Calculated properties

According to r2SCAN+SOC, AgAlGeTe₄ [I-4] (remark: The undoped crystal's own electrons and holes change the coefficient by 10 μV/K or more up to 10¹⁸ per cm³ at 600 K and up to 10¹⁹ at 900 K, and the second set's often at heavier doping and lower temperature too. Those values hang on the gap, and on giving electrons and holes the same relaxation time. r2SCAN usually makes a gap too narrow. HSE06 gives these bands a gap of 0.88 eV) has a Seebeck coefficient Sa of the undoped material at 300 K of 239 μV K⁻¹, a Seebeck coefficient Sa of the undoped material at 600 K of 50 μV K⁻¹, a Seebeck coefficient Sa of the undoped material at 900 K of 22 μV K⁻¹, an intrinsic Scc(300 K) of -277 μV K⁻¹, an intrinsic Scc(600 K) of -184 μV K⁻¹ and an intrinsic Scc(900 K) of -134 μV K⁻¹. According to r2SCAN+U, Zn₂WO₄ [C2/c] has a formation energy of -1.7 eV atom⁻¹. At the r2SCAN and HSE06 level, In₆ReO₁₂ [R-3] shows a position of the strongest infrared absorption band of 308 cm^-1, an infrared intensity IIR of the strongest IR-active phonon of 4142 km/mol, an infrared intensity sum of 18541 km/mol and a highest polar longitudinal optical phonon frequency of 707 cm^-1. At the DFT (r2SCAN) level, LiP5 [Pna21] shows a theoretical bandgap of 1.5 eV. At the r2SCAN+rVV10 level, HfSe₃ [P2₁/m] (at T = 300 K) shows a median group velocity of heat-carrying phonons along the direction of lowest thermal conductivity of 1.3 km s⁻¹ and a κ-weighted median phonon lifetime for transport along the least conductive direction of 64 ps. At the DFT (r2SCAN) level, In₃AlO₆ [R-3] shows an rms displacement of In along c at 298 K of 0.063 angstrom, a square root of the mean-square displacement (MSD) of In along an axis normal to c at 298 K of 0.060 angstrom, an rms displacement of Al along c at 298 K of 0.064 angstrom, a square root of the mean-square displacement (MSD) of Al along an axis normal to c at 298 K of 0.062 angstrom, an rms displacement of O along c at 298 K of 0.073 angstrom and a square root of the mean-square displacement (MSD) of O along an axis normal to c at 298 K of 0.070 angstrom. According to DFT (r2SCAN), Pb₂SiS₄ [P2₁/c] has a static dielectric constant κ of 32. According to DFT (r2SCAN), Mo2C [Pnnm] has a plasma frequency along the a axis of 7.1 eV, a plasma frequency along the b axis of 5.4 eV and a ħω_p,c of 5.6 eV.